Computed values

When NbSi3C2Ge2 (P3m1) is calculated with DFT (PBE) (remark: doubtful: it includes the strain energy of another functional's geometry), the E_f is 0.14 eV/atom.

When HfSn3O8 (Pm) is calculated with PW91 (remark: doubtful: it includes the strain energy of another functional's geometry), the E_f is -1.82 eV/atom.

We ran PW91 on Co3FeLa4Si4 (I-42m) (remark: doubtful: it includes the strain energy of another functional's geometry) and found that its E_f is -0.61 eV/atom.

We ran DFT (PBE) on YScGaN3 (P3m1) (remark: doubtful: it includes the strain energy of another functional's geometry) and found that its E_f is -1.13 eV/atom.

We ran PET-OMat-S (machine-learned potential) on Au3Pd2Pt2Rh (P2/m) and found that its E_f is 0.00 eV/atom.

When HfMgCu2Se4 (P-3m1) is calculated with DFT (PBE) (remark: doubtful: it includes the strain energy of another functional's geometry), the E_f is -0.55 eV/atom.

We ran DFT (PBEsol) on BiSnMn6 (P-6m2) (remark: doubtful: it includes the strain energy of another functional's geometry) and found that its E_f is 0.26 eV/atom.

When Sn3P4 (P63/m) is calculated with DFT (PBE), the E_f is 0.24 eV/atom.